First-principles data

Task: estimate the r2SCAN+U result for cubic double perovskite Ba2MgWO6 (temperature: 300).
Answer: maximum directional κL at 300 K from the r2SCAN+U phonon Boltzmann transport equation 7.50 W/(m K), smallest principal value of the lattice thermal conductivity tensor at 300 K from the Boltzmann transport equation with r²SCAN+U 7.50 W/(m K), ratio of maximum to minimum directional lattice thermal conductivity at 300 K from the Boltzmann transport equation with r2SCAN+U 1.00, average lattice thermal conductivity of the isotopically pure crystal at 300 K (BTE, r2SCAN+U) 7.57 W/(m K), mean phonon Γ/ω at 300 K (r2SCAN+U BTE) 1.6 % and coherence fraction κC/κL at 300 K (r2SCAN+U, BTE) 4 %

Task: estimate the r2SCAN+U result for Ca2CoNbO6 (space group R-3) (temperature: 300).
Answer: maximum directional κL at 300 K from the r2SCAN+U phonon Boltzmann transport equation 3.01 W/(m K), average lattice thermal conductivity of the isotopically pure crystal at 300 K (BTE, r2SCAN+U) 2.93 W/(m K), mean relative phonon linewidth at 300 K (r2SCAN+U) 4.0 %, off-diagonal share of the phonon thermal conductivity at 300 K (Hubbard-corrected r2SCAN) 22 %, relative weight of four-phonon processes in the scattering of heat-conducting phonons at 300 K (r2SCAN+U Boltzmann transport) 23 % and Λ50 (r2SCAN+U phonon BTE, 300 K) 1.8 nm

Q: What does r2SCAN+U give for indium aluminum molybdenum oxide (InAlMoO6) (space group P321) (temperature: 300)?
A: The maximum directional κL at 300 K from the r2SCAN+U phonon Boltzmann transport equation is 4.65 W/(m K), the average lattice thermal conductivity of the isotopically pure crystal at 300 K (BTE, r2SCAN+U) is 4.42 W/(m K), the relative weight of four-phonon processes in the scattering of heat-conducting phonons at 300 K (r2SCAN+U Boltzmann transport) is 4 % and the Λ50 (r2SCAN+U phonon BTE, 300 K) is 59.5 nm.